First-principles data

r2SCAN on r2SCAN+rVV10 geometries run on pristine copper (111) substrate, intact adsorbed SnF4, coverage 1.14 per nm² (remark: partly dissociated, with a bond stretched by over 18%) finished: work function (WF) of the surface with the adsorbed species = 4.67 eV